DFT results

At the rev-vdW-DF2 level, the reaction Hf(CH3NCH2)(N(CH3)2)* → Hf(N(CH3)2)* + CH3NCH2* on Hf/N-terminated HfN(100) (remark: the saddle has no imaginary mode on a rigid slab; the program warned about an electronic state) shows a Hf-N distance in the transition state (breaking bond) of 3.47 Å, a net Bader charge on the adsorbate in the transition state of -0.97 e and a zero-point correction to the forward barrier of -0.02 eV.